Computed values

At the hybrid DFT (HSE06) level, the (Nb<sub>Hf</sub>–S<sub>O</sub>) defect complex in monoclinic hafnium dioxide (charge -1, spin 1, on the O site with 3 Hf at a mean 2.08 Å, about C1 symmetry, nucleus: Hf with 6 O at 2.03 to 2.26 Å and 1 S at 2.53 Å, 3.48 Å from the atom with the most spin) (remark: hardly checked against measurements for such a metal; the isotropic part lacks core polarization) shows an isotropic component of the ¹⁷⁷Hf hyperfine tensor of 13.8 MHz and a ¹⁷⁷Hf anisotropic hyperfine parameter b (A∥ = a + 2b) of 0.42 MHz.